First-principles data

Task: estimate the LDA on r²SCAN+rVV10 geometries result for a free-standing (001) slab of polar orthorhombic (Pca21) Hf0.5Zr0.5O2 with 6 cation layers (P ∥ c, Hf/Zr layer-ordered, 1×2 supercell, passivated by 2 OH⁻ on the +P face and 2 H⁺ on the −P face, 1 Ba_Hf + 1 V_O per 53 Å², dopants in the top cation layer of the −P face) (remark: not checked against measurements; sensitive to the arrangement of H).
Answer: change on doping in the vacuum-level step (polarization's positive face minus polarization's negative face) -0.52 eV

Q: What does PBEsol on r²SCAN+rVV10 geometries give for a free-standing (111) slab of polar orthorhombic (Pca21) ZrO2 with 6 cation layers (polar axis c, OH⁻ and H⁺ added on the positive and negative faces (1 × each), co-doped 2 Y for Zr and 1 O vacancy per 46 Å² cell, dopants in the middle layers) (remark: not checked against measurements; sensitive to the arrangement of H; its sign can depend on which middle layer the dopants took)?
A: The change on doping in the vacuum-level step (polarization's positive face minus polarization's negative face) is 0.56 eV.